First-principles data

Compound	Space group	Case	Theory	Magnetization M [μB per atom]	observed
ReNbMo2S8	P-6m2	-	DFT-LDA	0.00	-
VWSe5	Pmn21	at 2.5 GPa	HSE06 hybrid DFT	0.14	-
KLaFeTaO6	F-43m	-	DFT (PBE)	0.49	-
MnZrO3	R-3	-	WC	0.00	-
Y2LuMn3O9	P63cm	-	PBE+U	0.00	-
TiReS4	P-6m2	on the lattice of TiReSe4	rev-vdW-DF2	0.02	-
VSnS3Se	P3m1	-	r2SCAN meta-GGA	0.17	-
TiZn2	P63/mmc	-1.5% uniaxial strain along [11-20]	TPSS	0.42	-
TaMn2Al	Fm-3m	-	r2SCAN meta-GGA	0.50	-
gamma′-Co4N	-	-	HSE06 hybrid DFT	1.39	-
La2RuGaO6	P4/mmm	at 3 GPa	DFT (PBE)	0.06	-
B2 CoFe	-	at 6 GPa	LDA (VWN)	2.16	CoFe (ordered CsCl type, Pm-3m) at ambient pressure: saturation moment per atom = 2.5 μB (298 K, atomically ordered, approximate value)